Calculated properties

Compound; Space group; Method; Mean atomic volume [A^3/atom]
C5 Mo3 V1 W1; Amm2; PBEsol; 10